Calculated properties

At the HSE06 level, a Ca atom occupying a Zr lattice site next to a Ta atom occupying a Zr lattice site in baddeleyite (zirconium oxide) (charge 0, spin 1/2, about C1 symmetry, nucleus: Zr with 7 O at 2.04 to 2.27 Å, 2.13 Å from the atom with the most spin) (remark: this charge is never the stable one) shows a ⁹¹Zr nuclear quadrupole coupling constant (NQCC) of -12.0 MHz, an EFG asymmetry parameter η of 0.72, a spin density integrated over the atom's Voronoi cell of -0.014 electrons, an atomic s spin population ρs (PAW sphere) of -0.003 electrons, a Np↑ − Np↓ in the atom's PAW sphere of -0.001 electrons and a d-orbital spin population in the atom's PAW sphere of -0.012 electrons.